crystal; theory; remark; result
Hf-Si-Nb-Zr-O glass (cation ratio Hf:Si:Nb:Zr = 32:30:20:18); r²SCAN+rVV10; a learned potential made the glass; "mass density ρ_m 5.372 g/cm^3; elastic modulus (E) 96.4 GPa; average cation coordination number 5.37; average bond length 1.963 Å; formation energy per atom -3.27 eV atom⁻¹"
Si22.3Sr21.4O37.2N19.2 glass; a learned potential; -; "ρ_mass 3.715 g/cm^3; atom density 66.53 atoms/nm³; average cation coordination number 5.368"
Si23Ca17.4O51.8N7.7 glass; r²SCAN+rVV10; a learned potential made the glass; "mass density ρ_m 2.826 g/cm^3; elastic modulus (E) 83.3 GPa; average cation coordination number 4.93; average bond length 2.054 Å; formation energy per atom -2.92 eV atom⁻¹"
amorphous Ni53Zr34B13; DFT-r2SCAN; a learned potential made the glass; "mass density ρ_m 7.574 g/cm^3; average coordination number 11.5; average bond length 2.666 Å; formation energy per atom -0.350 eV atom⁻¹"
Y/Al-doped ZrO2 glass (13 cation % Y and 7 cation % Al); r²SCAN+rVV10; a learned potential made the glass; "mass density ρ_m 5.340 g/cm^3; elastic modulus (E) 131 GPa; average cation coordination number 6.38; average bond length 2.144 Å; formation energy per atom -3.66 eV atom⁻¹"
Hf-Zr-Sc-O glass (cation ratio Hf:Zr:Sc = 48:40:12); r²SCAN+rVV10; a learned potential made the glass; "mass density ρ_m 7.286 g/cm^3; elastic modulus (E) 143 GPa; average cation coordination number 6.46; average bond length 2.116 Å; formation energy per atom -3.71 eV atom⁻¹"
silicon-arsenic-tellurium-selenium glass (11.5 at.% Si, 48 at.% As, 19 at.% Te and 21.5 at.% Se); a learned potential; -; "ρ_mass 4.305 g/cm^3; atom density 32.23 atoms/nm³; average coordination number 2.731"
(Al0.95La0.05)2O3 glass; r²SCAN+rVV10; a learned potential made the glass; "mass density ρ_m 3.397 g/cm^3; elastic modulus (E) 145 GPa; average cation coordination number 4.78; average bond length 1.870 Å; formation energy per atom -3.25 eV atom⁻¹"
germanium-antimony-tellurium-selenium glass (31 at.% Ge, 7 at.% Sb, 32 at.% Te and 30 at.% Se); r²SCAN+rVV10; a learned potential made the glass; "mass density ρ_m 5.018 g/cm^3; elastic modulus (E) 20.8 GPa; average coordination number 2.71; average bond length 2.570 Å; formation energy per atom -0.0659 eV atom⁻¹"
germanium-tellurium-selenium-sulfur glass (29 at.% Ge, 41 at.% Te, 7 at.% Se and 23 at.% S); r²SCAN+rVV10; a learned potential made the glass; "mass density ρ_m 4.534 g/cm^3; elastic modulus (E) 21.0 GPa; average coordination number 2.60; average bond length 2.489 Å; formation energy per atom -0.0842 eV atom⁻¹"
germanium-tellurium-selenium glass (10 at.% Ge, 51 at.% Te and 39 at.% Se); r²SCAN+rVV10; a learned potential made the glass; "mass density ρ_m 5.081 g/cm^3; elastic modulus (E) 16.3 GPa; average coordination number 2.32; average bond length 2.594 Å; formation energy per atom 0.0206 eV atom⁻¹"
Si-K-P-Mg-O glass (cation ratio Si:K:P:Mg = 62:22:11:5); r²SCAN+rVV10; a learned potential made the glass; "mass density ρ_m 2.264 g/cm^3; elastic modulus (E) 42.3 GPa; average cation coordination number 4.56; average bond length 2.012 Å; formation energy per atom -2.81 eV atom⁻¹"